Simulation summary

Ru6PdPt6Cu3Au5 (Cm)
functional: r²SCAN
volume: 15 Å³ per atom